Computed values

crystal  space group  theory  result
Ag3Br4  I4_1/amd, No. 141  r2SCAN+rVV10  Ag 4d PDOS per atom integrated over occupied states 9.8; occupied Ag 4d band center relative to the Fermi level -2.81 eV; Br 4p PDOS per atom integrated over occupied states 5.5; occupied Br 4p band center relative to the Fermi level -2.70 eV
Cs2LiAcCl6  Fm-3m, No. 225  r2SCAN+rVV10  Cs 5p PDOS per atom integrated over occupied states 6.0; centre of gravity of the occupied Cs 5p states with respect to the top of the valence band -6.00 eV; Ac 6d PDOS per atom integrated over occupied states 1.7; Ac 5f PDOS per atom integrated over occupied states 0.5; centre of gravity of the occupied Ac 5f states with respect to the top of the valence band -0.94 eV; Cl 3p PDOS per atom integrated over occupied states 5.6